DFT results

Formula & Symmetry & System & Theory & Remark & Result \\
\hline
hexagonal InGaO$_3$ & - & (10$\bar{1}$0) surface plane, 11.5 Å film & DFT (PBEsol) & - & ionisation energy 6.04 eV \\
antifluorite magnesium plumbide & - & (110) surface plane, 19.6 Å film & LDA (VWN) & doubtful & electronic DOS in a window of about ±0.2 eV centered on the Fermi energy 0.077 states/eV per atom \\
InGaN$_2$ & Cm & (010) surface plane, 6.7 Å film & DFT (PBEsol) & - & ionisation energy 5.55 eV \\
ZrTiN2 & R-3m & (10-10) surface, 5.4 Å film & PET-OMAD-S (machine-learned potential) & - & E$_{surf}$ 2.93 J m⁻² \\
YLu$_3$O$_6$ & R3 & - & SevenNet-0 (machine-learned potential) & - & atomic volume 14.6 A^3/atom \\
IrNiSi$_2$ & Pmm2 & (110) surface plane, 4.5 Å film & DFT-LDA & - & E$_{vac}$ − E$_F$ 5.15 eV \\
SiGe$_3$ & P$\bar{4}$m2 & - & GFN1-xTB (tight binding) & - & Θ$_D$ (elastic) 333.4 K \\
r-boron nitride & R3m & atomically thin sheet, 1 layer & HSE06@PBE & - & ionisation energy 6.64 eV \\